crystal, case, functional, remark, result
an isolated pair of neutral Mo and I atoms, "lowest electronic state found, spin-unrestricted", scalar-relativistic MP2, unlike r2SCAN's, net number of unpaired spins (1.2 Å apart) 1; net number of unpaired spins (1.6 Å apart) 3
an isolated pair of neutral Be and Cr atoms, "lowest electronic state found, spin-unrestricted", scalar-relativistic ωB97M-V, unlike r2SCAN's, net number of unpaired spins (1.3 Å apart) 2
neutral S atom interacting with a neutral Ba atom in vacuum, lowest unrestricted SCF solution located, scalar-relativistic r2SCAN, -, net number of unpaired spins (2.2 Å apart) 0.00
neutral S atom interacting with a neutral Cr atom in vacuum, lowest unrestricted SCF solution located, scalar-relativistic r2SCAN, -, net number of unpaired spins (1.1 Å apart) 4; net number of unpaired spins (1.2 Å apart) 4; net number of unpaired spins (1.3 Å apart) 2; net number of unpaired spins (1.4 Å apart) 4; net number of unpaired spins (1.5 Å apart) 4; net number of unpaired spins (1.6 Å apart) 4
neutral I atom interacting with a neutral Ta atom in vacuum, lowest unrestricted SCF solution located, scalar-relativistic ωB97M-V, unlike r2SCAN's, net number of unpaired spins (2.4 Å apart) 2
neutral Y atom interacting with a neutral In atom in vacuum, lowest unrestricted SCF solution located, scalar-relativistic CCSD(T), unlike r2SCAN's, net number of unpaired spins (1.8 Å apart) 0.00
neutral Mo atom interacting with a neutral Xe atom in vacuum, lowest unrestricted SCF solution located, scalar-relativistic r2SCAN, -, net number of unpaired spins (0.8 Å apart) 2; net number of unpaired spins (0.9 Å apart) 2; net number of unpaired spins (1 Å apart) 2; net number of unpaired spins (1.1 Å apart) 2; net number of unpaired spins (1.2 Å apart) 2; net number of unpaired spins (1.3 Å apart) 4
neutral He atom interacting with a neutral Zn atom in vacuum, lowest unrestricted SCF solution located, scalar-relativistic r2SCAN, -, net number of unpaired spins (0.25 Å apart) 2; net number of unpaired spins (0.3 Å apart) 2; net number of unpaired spins (0.35 Å apart) 2; net number of unpaired spins (0.4 Å apart) 2; net number of unpaired spins (0.45 Å apart) 2; net number of unpaired spins (0.5 Å apart) 2
neutral Kr atom interacting with a neutral Tc atom in vacuum, lowest unrestricted SCF solution located, scalar-relativistic r2SCAN, -, net number of unpaired spins (0.7 Å apart) 1; net number of unpaired spins (0.8 Å apart) 1; net number of unpaired spins (0.9 Å apart) 1; net number of unpaired spins (1 Å apart) 3; net number of unpaired spins (1.1 Å apart) 3; net number of unpaired spins (1.2 Å apart) 1
neutral C atom interacting with a neutral In atom in vacuum, lowest unrestricted SCF solution located, scalar-relativistic r2SCAN, -, net number of unpaired spins (0.15 Å apart) 1; net number of unpaired spins (0.2 Å apart) 1; net number of unpaired spins (0.25 Å apart) 1; net number of unpaired spins (0.3 Å apart) 1; net number of unpaired spins (0.35 Å apart) 1; net number of unpaired spins (0.4 Å apart) 1
neutral Br atom interacting with a neutral Cs atom in vacuum, lowest unrestricted SCF solution located, scalar-relativistic r2SCAN, -, net number of unpaired spins (0.3 Å apart) 2; net number of unpaired spins (0.35 Å apart) 2; net number of unpaired spins (0.4 Å apart) 0.00; net number of unpaired spins (0.45 Å apart) 0.00; net number of unpaired spins (0.5 Å apart) 2; net number of unpaired spins (0.7 Å apart) 2
an isolated pair of neutral Hg atoms, "lowest electronic state found, spin-unrestricted", scalar-relativistic Hartree-Fock, unlike r2SCAN's, net number of unpaired spins (0.5 Å apart) 2; net number of unpaired spins (1.6 Å apart) 2
neutral Si atom interacting with a neutral Sn atom in vacuum, lowest unrestricted SCF solution located, scalar-relativistic Hartree-Fock, unlike r2SCAN's, net number of unpaired spins (1.8 Å apart) 2
an isolated pair of neutral Xe and Lu atoms, "lowest electronic state found, spin-unrestricted", scalar-relativistic ωB97M-V, unlike r2SCAN's, net number of unpaired spins (0.4 Å apart) 3; net number of unpaired spins (1.5 Å apart) 1
neutral Y atom interacting with a neutral Cs atom in vacuum, lowest unrestricted SCF solution located, scalar-relativistic PBE0, unlike r2SCAN's, net number of unpaired spins (0.6 Å apart) 2; net number of unpaired spins (1.5 Å apart) 2; net number of unpaired spins (1.6 Å apart) 2
an isolated pair of neutral S and Rb atoms, "lowest electronic state found, spin-unrestricted", scalar-relativistic r2SCAN, -, net number of unpaired spins (1.1 Å apart) 1; net number of unpaired spins (1.2 Å apart) 1; net number of unpaired spins (1.3 Å apart) 1; net number of unpaired spins (1.4 Å apart) 1; net number of unpaired spins (1.5 Å apart) 1; net number of unpaired spins (1.6 Å apart) 1
an isolated pair of neutral Ne and P atoms, "lowest electronic state found, spin-unrestricted", scalar-relativistic ωB97M-V, unlike r2SCAN's, net number of unpaired spins (1.8 Å apart) 1
neutral Ca atom interacting with a neutral Ge atom in vacuum, lowest unrestricted SCF solution located, scalar-relativistic LDA, unlike r2SCAN's, net number of unpaired spins (0.9 Å apart) 0.00
neutral Rh atom interacting with a neutral Cd atom in vacuum, lowest unrestricted SCF solution located, scalar-relativistic r2SCAN, "spin-contaminated, so the true ground state's may differ", net number of unpaired spins (1 Å apart) 1; net number of unpaired spins (1.1 Å apart) 1; net number of unpaired spins (1.2 Å apart) 1; net number of unpaired spins (2.4 Å apart) 1
an isolated pair of neutral Ar and Se atoms, "lowest electronic state found, spin-unrestricted", scalar-relativistic Hartree-Fock, unlike r2SCAN's, net number of unpaired spins (0.8 Å apart) 2
an isolated pair of neutral Rb and La atoms, "lowest electronic state found, spin-unrestricted", scalar-relativistic CCSD(T), unlike r2SCAN's, net number of unpaired spins (1.2 Å apart) 0.00; net number of unpaired spins (1.3 Å apart) 0.00; net number of unpaired spins (1.5 Å apart) 2; net number of unpaired spins (1.6 Å apart) 2
neutral Zn atom interacting with a neutral Tl atom in vacuum, lowest unrestricted SCF solution located, scalar-relativistic r2SCAN, -, net number of unpaired spins (0.9 Å apart) 1; net number of unpaired spins (1 Å apart) 1; net number of unpaired spins (1.1 Å apart) 3; net number of unpaired spins (1.2 Å apart) 3; net number of unpaired spins (1.3 Å apart) 3; net number of unpaired spins (1.4 Å apart) 3
neutral Mn atom interacting with a neutral Lu atom in vacuum, lowest unrestricted SCF solution located, scalar-relativistic r2SCAN, -, net number of unpaired spins (0.3 Å apart) 2; net number of unpaired spins (0.35 Å apart) 2; net number of unpaired spins (0.4 Å apart) 0.00; net number of unpaired spins (0.45 Å apart) 0.00; net number of unpaired spins (0.5 Å apart) 0.00; net number of unpaired spins (0.6 Å apart) 0.00
neutral Rb atom interacting with a neutral Au atom in vacuum, lowest unrestricted SCF solution located, scalar-relativistic r2SCAN, "spin-contaminated, so the true ground state's may differ", net number of unpaired spins (0.45 Å apart) 0.00
neutral B atom interacting with a neutral Mn atom in vacuum, lowest unrestricted SCF solution located, scalar-relativistic Hartree-Fock, unlike r2SCAN's, net number of unpaired spins (1.2 Å apart) 4; net number of unpaired spins (1.3 Å apart) 4; net number of unpaired spins (1.4 Å apart) 4
an isolated pair of neutral I and Re atoms, "lowest electronic state found, spin-unrestricted", scalar-relativistic LDA, unlike r2SCAN's, net number of unpaired spins (0.6 Å apart) 2; net number of unpaired spins (2.4 Å apart) 4
neutral Co atom interacting with a neutral Se atom in vacuum, lowest unrestricted SCF solution located, scalar-relativistic r2SCAN, -, net number of unpaired spins (0.6 Å apart) 1; net number of unpaired spins (0.7 Å apart) 1; net number of unpaired spins (0.8 Å apart) 1; net number of unpaired spins (0.9 Å apart) 1; net number of unpaired spins (1 Å apart) 3; net number of unpaired spins (1.1 Å apart) 3
neutral Zn atom interacting with a neutral Y atom in vacuum, lowest unrestricted SCF solution located, scalar-relativistic r2SCAN, "spin-contaminated, so the true ground state's may differ", net number of unpaired spins (2.8 Å apart) 1
neutral Co atom interacting with a neutral Ru atom in vacuum, lowest unrestricted SCF solution located, scalar-relativistic PBE0, unlike r2SCAN's, net number of unpaired spins (0.6 Å apart) 1; net number of unpaired spins (0.9 Å apart) 1; net number of unpaired spins (1.5 Å apart) 1
neutral Cd atom interacting with a neutral I atom in vacuum, lowest unrestricted SCF solution located, scalar-relativistic r2SCAN, -, net number of unpaired spins (0.35 Å apart) 1; net number of unpaired spins (0.4 Å apart) 1; net number of unpaired spins (0.45 Å apart) 1; net number of unpaired spins (0.5 Å apart) 1; net number of unpaired spins (0.6 Å apart) 3; net number of unpaired spins (0.7 Å apart) 3
an isolated pair of neutral Co and Ge atoms, "lowest electronic state found, spin-unrestricted", scalar-relativistic r2SCAN, -, net number of unpaired spins (0.6 Å apart) 1; net number of unpaired spins (0.7 Å apart) 3; net number of unpaired spins (0.8 Å apart) 3; net number of unpaired spins (0.9 Å apart) 3; net number of unpaired spins (1 Å apart) 3; net number of unpaired spins (1.1 Å apart) 1
neutral Sr atom interacting with a neutral Pb atom in vacuum, lowest unrestricted SCF solution located, scalar-relativistic r2SCAN, -, net number of unpaired spins (0.35 Å apart) 2; net number of unpaired spins (0.4 Å apart) 4; net number of unpaired spins (0.45 Å apart) 6; net number of unpaired spins (0.6 Å apart) 4; net number of unpaired spins (0.7 Å apart) 0.00; net number of unpaired spins (0.8 Å apart) 0.00